First-principles data

Calculations on an interstitial H defect in the near-interface region of an amorphous HfO2/monolayer WS2 stack (5.6 Å from interface 2 in a-HfO2, bonded to 1 O for q = +1 and to 3 Hf for q = -1) with TASK (remark: one site in one model; a metastable level in HSE06; the H stays a proton, with its electrons on the stack's own atoms; the same calculation in HSE06 missed its lab check) yield a Fermi level at the 0/-1 charge-state crossover, relative to the monolayer WS2 VBM of 0.38 eV.